DFT results

Task: estimate the PBEsol result for Mo-site W (W_Mo) in hexagonal Mo2AsP (P-6m2, hexagonal) (1 in 18).
Answer: average DOS within approximately ±0.4 eV of the Fermi level 0.436 states/eV per atom